Simulation summary

At the LDA level, tetragonal YTi2Ir2 (100) (I4/mmm) (4.2-Å-thick slab) shows an electron work function of 4.05 eV.
According to HSE06, tetragonal Ca4Al2N (110) (I41/amd) (5.1-Å-thick slab) has an electron work function of 2.41 eV.
At the BEEF-vdW level, the (001) surface of TiCu4 (Pnma) (12.8 Å film) shows an electron work function of 4.93 eV.
According to HSE06, the (10-10) surface of Sc3RhAl3Sn2 (P-62m) (12.0 Å film) has an electron work function of 3.71 eV.
According to PBEsol, trigonal SnTe2 (11-20) (P-3m1) (10.7-Å-thick slab) has an electron work function of 4.73 eV.
According to LDA+SOC, cubic CeCu2In (110) (Fm-3m) (4.7-Å-thick slab) has an electron work function of 3.16 eV.
According to HSE06, orthorhombic MgLa2 (100) (Cmcm) (5.7-Å-thick slab) has an electron work function of 2.90 eV.
At the HSE12 level, the (110) surface of Nb4VIr5 (P4/mmm) (4.0 Å film) shows an electron work function of 4.45 eV.
According to HSE12, rhombohedral RhPtCu2 (11-20) (R3m) (4.0-Å-thick slab) (remark: doubtful) has an electron work function of 4.56 eV.
At the r2SCAN+D3(BJ)+SOC level, an atomically thin sheet of monoclinic Mo4ReS8Se2 (Cm) (layer count 1) shows an electron work function of 4.17 eV.
According to vdW-DF2, a (100)-oriented slab of MgPt2In (thickness ≈ 8 Å, indexed as {110} in the underlying tetragonal cell, Sn substituted for the outermost In) has an electron work function of 4.06 eV.
According to MS0, a (010)-oriented slab of LaIrAl (about 8 Å thick, orientation given in the ordered crystal's axes, with indium in place of the outermost aluminum) has an electron work function of 3.43 eV.